Computed values

When ordered MgS0.2Te0.8 (R3m) is calculated with DFT-HSE06, the me* is 0.25 m0.
We ran DFT-r2SCAN on ordered Mg0.8Hg0.2Te (R3m) and found that its me* is 0.14 m0.
We ran DFT (LDA) on BaGaTaO5 (C2/c) and found that its me* is 0.65 m0.
When HfSi5C6 (R3) is calculated with MS1, the me* is 0.47 m0.
We ran DFT-PBEsol on Be3HgS3Se (R3m) and found that its me* is 0.16 m0.
When YNbS4 (P2/c) is calculated with OFR2, the me* is 1.21 m0.
When SnSc2Se4 (R-3m) is calculated with rVV10, the me* is 1.95 m0.
We ran DFT-PBEsol on K2CdThS4 (P2/m) and found that its me* is 0.63 m0.
We ran DFT-r2SCAN on TiRhBi (F-43m) and found that its me* is 0.69 m0.
When Pb2CdSnSe4 (R-3m) is calculated with AM05, the me* is 0.12 m0.
We ran DFT-PBEsol on AgZn2AlO4 (I-42m) (remark: doubtful: the gap is so narrow that the bands may be inverted) and found that its me* is 0.21 m0.
We ran DFT-r2SCAN on ordered Cs0.5K0.5ZnP (P-3m1) and found that its me* is 0.44 m0.
When CoIr3Sb4Te4 (R3) is calculated with LDA+U, the me* is 1.54 m0.
We ran DFT (LDA) on LaTeF (P4/nmm) and found that its me* is 0.38 m0.
When Ba4N2HCl (R-3m) is calculated with optPBE-vdW, the me* is 0.76 m0.
When Cs4AuLiAs2 (C2/m) is calculated with PBEsol+D3(BJ) (remark: doubtful), the me* is 0.62 m0.